Simulation summary

Dy3InC in Pm-3m; r2SCAN meta-GGA; bulk modulus B: 85 GPa
CsH2I in Pmmn; r2SCAN+rVV10 shifted to the HSE06 gap; index of refraction along a at a wavelength of 589 nm: 1.71; RI at 589 nm (along b): 1.76; refractive index along the c axis at 589 nm: 1.73
C32H16I2N8Sn in P-1; r2SCAN+rVV10; mean Bader atomic volume of tin: 11.7 Å3; mean Bader atomic volume of carbon: 10.1 Å3; mean Bader atomic volume of nitrogen: 15.3 Å3; mean Bader atomic volume of hydrogen: 7.0 Å3; mean Bader atomic volume of iodine: 52.3 Å3
IrInGe in P4/nmm; r2SCAN meta-GGA; L* (CIELAB colour): 74; a* coordinate in CIELAB color space: 5; CIELAB yellow-blue coordinate b*: 0.00; CIELAB chroma C*: 5
Ba6SrMg2 in C2/m; r2SCAN meta-GGA; Ba 5p orbital occupancy per atom: 6.0; occupied Ba 5p band centre relative to EF: -14.51 eV
barite-type rubidium perchlorate; r2SCAN meta-GGA; average electron effective mass: 0.58 m0
La2Ga4Al3 in Cmce; r2SCAN meta-GGA; bulk modulus B: 73 GPa
NbMnRuSn in F-43m, 99Ru Mössbauer spectrum; r2SCAN meta-GGA; Ru isomer shift δ (vs. Ru metal): -0.36 mm/s; quadrupolar coupling constant at the Ru nucleus: 0.05 mm/s; ruthenium electric field gradient (Vzz): 0.64 ×10²¹ V/m²; quadrupole asymmetry parameter for ruthenium: 0.00
Ti3Co4As4 in Pm; r2SCAN meta-GGA; shear modulus G: 70.4 GPa; elastic modulus (E): 182 GPa; lateral contraction ratio ν: 0.29; crystal density: 7.16 g cm⁻³; bulk modulus (K): 146 GPa; universal anisotropy index A^U: 0.12
La6SnP2Se3 in C2/m; r2SCAN+rVV10; minimum lanthanum–phosphorus bond distance d_min: 2.97 Å; minimum lanthanum–selenium bond distance d_min: 3.05 Å; minimum lanthanum–tin bond distance d_min: 3.12 Å
PtS2Cl2 in C2/m; r2SCAN+rVV10 shifted to the HSE06 gap; calculated optical absorption onset relative to Eg: 0.01 eV; direct optical absorption onset E_onset at 10 μm⁻¹: 1.93 eV; theoretical maximum power conversion efficiency of a 0.5 μm thick solar cell from direct absorption: 32.4 %
Fe5Ga3 in Cmmm; r2SCAN meta-GGA; imaginary part of the dielectric constant due to interband transitions at 3 eV: 11; imaginary part of the dielectric constant due to interband transitions at 5 eV: 7.9